crystal, method, resistivity's change with a tenth of the assumed scattering rate [%], paramagnet's electronic thermal conductivity at 600 K by DMFT [W/(m K)]
six-layer hexagonal BaRuO3, r²SCAN+DMFT at 600 K, 20, 4.1